[MACE-MPA-0 (machine-learned potential)] Hf8O13 (R-3): Voigt–Reuss–Hill shear modulus = 33.15 GPa, isotropic Young's modulus in the Voigt–Reuss–Hill (VRH) scheme = 92.76 GPa, second-order elastic constant C11 = 193.5 GPa, second-order elastic constant C12 = 123.9 GPa, second-order elastic constant C13 = 140.1 GPa, second-order elastic constant C33 = 185.0 GPa
[LAK] lithium scandium tetrafluoride (LiScF4) (R-3m) (remark: doubtful): conduction-band effective mass = 7.30 m_e